The point defect As$_{\mathrm{In}}^{0}$ in InGa$_3$As$_4$ (Pmm2) (supercell size: 32 atoms, reference: pure elements) was studied in DFT-r2SCAN, where its formation energy equals 2.1 eV.
WMoGe$_2$Si$_2$ (P4/mmm) was studied in r²SCAN+SOC (remark: doubtful: it includes the strain energy of another functional's geometry), where its formation energy equals -0.2 eV per atom.
Within mBEEF, a (100)-oriented InGaWO$_6$ surface (P-42$_1$m) (slab thickness = 7.0 Å) (remark: doubtful: the cells may differ in a second way, such as a distortion that only some of them made, so their differences needn't come from the stated change) is found to have an ionization energy of 8.1 eV.
CsRb$_2$Au$_3$SbAs (Cm) was studied in DFT-PBEsol, where its density equals 7.180 g/cm³, its mean distance to the nearest neighbour equals 2.954 Å, its mean distance from Sb to its 3 nearest neighbours equals 2.647 Å and its mean distance from As to its 3 nearest neighbours equals 2.515 Å.